First-principles data

Task: estimate the DFT-PBEsol result for Ag-site Pd in Al5Ag (space group No. 12) (site fraction 1/6).
Answer: energy of substitution -1.56 eV